First-principles data

| formula | system | theory | remark | result |
|---|---|---|---|---|
| oxygen vacancy (V_O) close to the interface between amorphous SiO$_2$ and amorphous InGaZnO$_4$ (model 2) | at a depth of 2.3 Å in amorphous InGaZnO$_4$ from interface 1 | HSE06 | one site in one model; one charge is only metastable; the glass itself may hold the carrier; the defect moves or rebonds away from this site; includes a wider rearrangement of the stack; an unsure charge correction; a lower structure may be missing; this method missed its lab check | (+2/0) charge transition level above the VBM of amorphous InGaZnO$_4$ 3.37 eV |
| interstitial O near the interface of amorphous Al2O3 on amorphous InGaZnO4 | 0.8 Å into the amorphous InGaZnO4 from interface 1, bonded to 1 O at charge +2, bonded to 1 Al + 1 Ga + 1 Zn at charge -2 | HISS | one site in one model; a metastable level in HSE06; the glass itself may hold the carrier; includes a wider rearrangement of the stack; the defect moves or rebonds away from this site; not converged with the cell's size; the same calculation in HSE06 missed its lab check | (0/-1) charge transition level above the VBM of amorphous InGaZnO$_4$ 2.70 eV; (-1/-2) charge transition level above the VBM of amorphous InGaZnO$_4$ 0.99 eV |